Simulation summary

CH$_{3}$CH(CH$_{3}$)OH(ads) → CH$_{3}$CH(CH$_{3}$)O(ads) + H(ads) on Ru(0001) at a CH$_{2}$CHCHCH$_{2}$ precoverage of 2.0 nm⁻², slab area 1.02 × 10⁻¹⁴ cm² per cell | RPBE//rev-vdW-DF2 | energy of the transition state less that on the clean surface, both relative to the gas: 0.13 eV
bond cleavage in CH$_{3}$CH(CH$_{3}$)OH* yielding CH$_{3}$CH(CH$_{2}$)OH* and H* on the (111) facet of Ir after preadsorption of 1.9 C5H4Et per nm², slab area 1.61 × 10⁻¹⁴ cm² per cell | RPBE//rev-vdW-DF2 (remark: it binds differently on the clean surface; the clean surface's cell may differ in width) | energy of the transition state less that on the clean surface, both relative to the gas: 0.52 eV
dissociation of adsorbed MoO$_{2}$Br$_{2}$ into adsorbed MoO$_{2}$Br and Br on Cl-covered, Si-terminated tetragonal MoSi$_{2}$(112) (8.1 Cl nm⁻²), slab area 1.24 × 10⁻¹⁴ cm² per cell | rev-vdW-DF2 (remark: this method missed its lab check on clean surfaces' barriers; the layer has a lower arrangement that the search missed; the barrier may be far too high, as the path may not begin at the reactant's lowest pose; the saddle has no imaginary mode on a rigid slab; the surface itself rearranges; the layer rearranges into a higher form than its reference, and a lower one may exist; may include a further rebuilding of the surface; it binds differently on the clean surface) | energy of the transition state less that on the clean surface, both relative to the gas: 3.62 eV
reaction Rh(MeCp)(chd)* → Rh(MeCp)* + chd* on Rh(111) precovered with 5.7 NH per nm², 1.57 nm² cell, chd: 1,3-cyclohexadiene | RPBE//rev-vdW-DF2 (remark: DFT didn't follow the whole path; it binds differently on the clean surface; the clean surface's value is doubtful) | energy of the transition state less that on the clean surface, both relative to the gas: 0.23 eV
Br loss from MoBr$_{4}$* to give MoBr$_{3}$* and Br* on the Si-terminated (110) facet of Mo$_{3}$Si already carrying 7.4 Cl adatoms per nm², slab area 1.35 × 10⁻¹⁴ cm² per cell | rev-vdW-DF2 (remark: this method missed its lab check on clean surfaces' barriers; the layer rearranges into a higher form than its reference, and a lower one may exist; it binds differently on the clean surface) | energy of the transition state less that on the clean surface, both relative to the gas: 2.88 eV
reaction Mo(PhEt)2* → Mo(cyclo[C(CHCH3)CHCHCHCHCH])(PhEt)* + H* on Mo(321) precovered with 7.8 O per nm², 1.67 nm² cell, PhEt: ethylbenzene | RPBE//rev-vdW-DF2 (remark: it binds differently on the clean surface) | energy of the transition state less that on the clean surface, both relative to the gas: 3.61 eV